When a P–O defect pair (P_C–Oᵢ) in 4H-CSi (No. 186) (4H polytype, charge 0, spin 1/2, on the quasi-cubic site of C, about C1 symmetry, nucleus: Si with 4 C at 1.91 to 1.93 Å, 3.18 Å from the atom with the most spin) is calculated with DD-PBE0 on HSE06 geometries (remark: this charge is never the stable one; probably depends on the cell's size; sensitive to the k-mesh), the ∫(ρ↑ − ρ↓) dV over the atom's Voronoi cell is 0.010 electrons.
When a shorted capacitor of polar (Pca21) Hf0.5Zr0.5O2 (001) between Ti-ended TiN(111) electrodes (8 cation planes thick, ordered alloy, rock-salt TiN strained to fit the film, abrupt single-domain model, polarization counted from cubic fluorite, with Sc in place of all the outermost cations and 1/2 O removed for each outermost cation at its top interface) is calculated with PBEsol on r2SCAN+rVV10 geometries (remark: not checked against measurements; a band edge may be pinned at the Fermi level; electrons in the film probably pin an interface's barrier), the difference in average electron barrier height of the two interfaces (polarization up minus down) is -0.53 eV.
We ran RPBE//r2SCAN+rVV10 on the reaction GaEt3 → GaEt2* + Et* (dissociative adsorption) on bare α-Al2O3(0001) (1.37 nm² cell) (remark: not checked against measurements) and found that its E(pre-reaction complex) − E(surface) − E(gas-phase reactant) is -0.13 eV, its energy of reaction from isolated reactants to product is -0.44 eV and its reaction energy from the separated reactants to the product, at the best site found is -0.64 eV.
We ran r2SCAN+rVV10 on ZnEt2 adsorbed on bare Ge(111), with adatoms and rest atoms (2×2) (coverage 0.60 per nm², intact) (remark: at best metastable, as a reacted form is lower in r2SCAN+rVV10) and found that its minimum Zn-Ge distance between adsorbate Zn and surface Ge is 2.87 angstrom and its largest Δd(Zn-C) on adsorption is 0.024 angstrom.
When N on O's site next to Zn on Ga's site in β-Ga2O3 (C2/m) (charge +3, spin 1/2, on the Ga site with 4 O at a mean 1.84 Å and the O site with 3 Ga at a mean 1.91 Å, about Cs symmetry, nucleus: Ga with 4 O at 1.78 to 1.97 Å, 2.64 Å from the atom with the most spin, mean of 2 alike) is calculated with HSE06 (remark: the isotropic part lacks core polarization), the isotropic hyperfine parameter a(⁶⁹Ga) is 79.6 MHz and the ⁶⁹Ga anisotropic hyperfine parameter b (A∥ = a + 2b) is 5.94 MHz.
We ran binary-encounter-Bethe (BEB) theory on G0W0 levels//ωB97X-D3(BJ) on gaseous Ru(CO)4(PF3) (name: tetracarbonyl(trifluorophosphine)ruthenium) (remark: not checked against measurements) and found that its total cross section for ionization by electron impact at 10 eV is 0.368 Å², its total cross section for ionization by electron impact at 12 eV is 1.12 Å², its total cross section for ionization by electron impact at 15 eV is 2.33 Å², its total cross section for ionization by electron impact at 20 eV is 5.85 Å², its total cross section for ionization by electron impact at 30 eV is 13.0 Å² and its total cross section for ionization by electron impact at 50 eV is 19.9 Å².
When Mg on C's site next to interstitial H in C (Fd-3m) (in its lowest form at each charge) is calculated with DD-r2SCAN, the relaxation volume of the defect with charge -1, electron chemical potential at the VBM is 13.0 Å^3, the relaxation volume (charge state -1, electron reservoir at the CBM) is 12.2 Å^3, the lower bound over defect orientations of the formation energy change per unit tensile biaxial strain in the (001) plane, charge -1, Fermi level at VBM is -689 meV/%, the maximum dE_f/dε over defect orientations for biaxial tensile strain in the (001) plane, q = -1, EF at the VBM is -668 meV/%, the strain derivative of the defect formation energy for uniaxial stress along [110] (tensile strain positive), charge state -1, EF at the VBM, minimum over defect orientations is -408 meV/% and the upper limit over orientations of the formation energy vs. tensile strain slope, uniaxial stress along [110], charge -1, Fermi energy at the valence band edge is -253 meV/%.
When the band of the antisymmetric In-C stretch of CH3 bonded to In (one mode per cell) at the reacting site after the step Hf-O-H* + InMe3 → Hf-O-InMe2* + CH4 (earlier: HfCl4 binds at O-H and loses Cl as HCl, then H2O replaces the grafted group's Cl with OH, releasing HCl (three times)) on α-cristobalite SiO₂(101) with a single-silanol density of 4.9 nm⁻² (1.6 nm² cell) is calculated with rev-vdW-DF2 (remark: not checked against measurements; the product may have lower forms), the IR intensity per cell from the dynamic dipole normal to the surface is 6.9 km/mol.
We ran r2SCAN+rVV10 on SiMe3(NMe2) adsorbed on bare amorphous HfO2 (coverage 0.84 per nm², intact) (remark: not checked against measurements; one small patch, and a learned potential made the glass) and found that its binding energy to the surface (negative if bound) is -1.80 eV.
We ran PBEsol on r2SCAN+rVV10 geometries on a free-standing (100) film of 6 cation layers cut from polar orthorhombic (Pca21) ZrO2 (polar axis c, with 1 × (3 O replaced by 2 N) on each face per 26 Å² cell) (remark: not checked against measurements) and found that its absolute value of the vacuum-level discontinuity across the film is 0.00 eV.
We ran harmonic transition-state theory on rev-vdW-DF2 on H transfer to the surface (SiH₃CH₃* → SiH₂CH₃* + H*) on the Si-terminated NbSi₂(101̄2) slab with a preadsorbed Cl layer of 9.1 atoms nm⁻² (1.53 nm² cell) (remark: this method missed its lab check on clean surfaces' barriers; the surface itself rearranges; an adsorbed state may be short-lived; the layer has a lower arrangement that the search missed; the layer rearranges into a higher form than its reference, and a lower one may exist; the search may have missed a lower arrangement of the layer; may include a further rebuilding of the surface; the barrier may be far too high, as the top wasn't joined to the reactant; getting through the layer probably has a higher barrier; no saddle, as the path falls straight to the products) and found that its log10 of the forward rate constant in s⁻¹ at 200 °C is 6.8, its log10 of the forward rate constant in s⁻¹ at 300 °C is 7.4 and its log10 of the forward rate constant in s⁻¹ at 400 °C is 7.9.
When the reaction N-SiH2(NHtBu)* + H → N-SiH(NHtBu)* + H2 (hydrogen abstraction by a radical; following N-H* + SiH2(NHtBu)2 → N-SiH2(NHtBu)* + tBuNH2; the grafted Si is bonded to one NH of the surface) on β-phase Si₃N₄(0001) at coverages of 6.0 NH₂ nm⁻² and 6.0 NH nm⁻² (1.50 nm² cell) is calculated with rev-vdW-DF2//r2SCAN+rVV10 (remark: not checked against measurements), the energy of the separated products relative to the separated reactants is -0.77 eV, the energy of the separated products relative to the separated reactants for the best site identified is -0.87 eV, the pre-desorption reaction energy E_rxn (vs. separated reactants) is -0.83 eV and the ΔE for desorption of the volatile product is 0.06 eV.
When W on Hf's site next to Y on Hf's site in HfZrO4 (Pc) (polar orthorhombic phase, Hf and Zr in alternate (001) planes, charge 0, spin 1/2, about C1 symmetry, nucleus: Zr with 7 O at 2.03 to 2.27 Å, 3.49 Å from the atom with the most spin) is calculated with r2SCAN on HSE06 geometries, the ∫(ρ↑ − ρ↓) dV over the atom's Voronoi cell is 0.004 electrons.
We ran ωB97M-V/SMD//B3LYP-D4 on the aqueous reaction SiF₃-N(SiH₃)₂ + HF₂⁻ (Si–N scission, SiN_x cluster model) (no further explicit waters, etchant at 1 mol/L, associative path) (remark: this method missed its lab check; no saddle was found, so a constrained structure stands in for it; in ωB97M-V/SMD it lies below a neighboring minimum, so is no barrier from that side; with so few waters the separated reactants lie too high, so the etchant seems too reactive) and found that its free energy of the Si–F bond-forming transition state TS1 relative to the isolated reactants at 25 °C is 24.4 kJ/mol.
When a Cd–F defect pair (Cd_Ga–F_N) in GaN (charge 0, spin 1/2, about C1 symmetry, nucleus: N with 4 Ga at 1.95 to 1.96 Å, 1.96 Å from the atom with the most spin) is calculated with HSE06 (remark: this charge is never the stable one), the ¹⁴N Fermi contact hyperfine constant is 12.0 MHz, the ¹⁴N dipolar HFCC A_dip (A∥ = A_iso + 2A_dip) is 1.44 MHz, the ¹⁴N nuclear quadrupole coupling constant is 0.17 MHz, the EFG asymmetry parameter η is 0.83, the ∫(ρ↑ − ρ↓) dV over the atom's Voronoi cell is 0.030 electrons and the l = 0 projected spin population in the atom's PAW sphere is 0.004 electrons.
When a Mg–H defect pair (Mg_Al–Hᵢ) in AlN (net spin 1 μB at charge -1 and 0 μB at charge -2) is calculated with HISS (remark: one charge is never the lowest (negative U); the pair isn't bound at some charges; such values missed their lab check), the Eem for electron capture at q = -1 (vertical, if radiative) is 1.63 eV, the vertical excitation energy from the defect level to the CBM, initial charge state -2 is 4.72 eV, the vertical photoluminescence energy for hole capture at charge -2 is 1.90 eV and the E_abs for hole photoemission to the valence band from q = -1 (vertical) is 4.99 eV.